With LAK, we obtain for L12 VRh3 (under uniaxial strain of +0.8% in the [001] direction) a density of states within about 0.2 eV of the Fermi energy of 0.533 states/eV per atom and an avg. Fermi velocity vF of 5.213 10⁵ m/s.